Computed values

Crystal  Space group  Method  Maximum longitudinal piezoelectric modulus e [C/m2]  Maximum longitudinal piezoelectric strain coefficient [pC/N]  Largest piezoelectric shear constant d [pC/N]  Largest longitudinal piezoelectric voltage constant [mV m/N]  (k_t²)_max [%]  Largest thickness-shear coupling k² [%]
Ag2HgSiSeS3  Cm  r2SCAN  0.42  13.0  24.0  101  1.9  7.9